Simulation summary

formula  case  theory  remark  solute segregation energy, referenced to a substitutional site in bulk Au (negative values favour segregation) [eV]
Tl at the Σ7 (321)[-111] symmetric tilt grain boundary in fcc Au  substituting for Au 1.4 Å from the boundary plane, one solute atom per 0.95 nm²  DFT-r2SCAN  this method missed its lab check  -0.48